Computed values

Q: What does r2SCAN give for Y2TaNbO8 [P-4m2, No. 115] (periodic 2/2 multilayer)?
A: The calculated band gap Eg is 2.36 eV.

Task: estimate the MS2 result for Ag2CuIn [Pmm2, No. 25].
Answer: calculated band gap Eg 0.00 eV

Task: estimate the MACE-MPA-0 (machine-learned potential) result for HfTiPdZn [P4mm, No. 99] (periodic 1/1 multilayer).
Answer: cell volume per atom 17.1 Å3/atom

Task: estimate the MACE-MPA-0 (machine-learned potential) result for Al3PSb2 [Imm2, No. 44].
Answer: formation energy per atom -0.28 eV atom⁻¹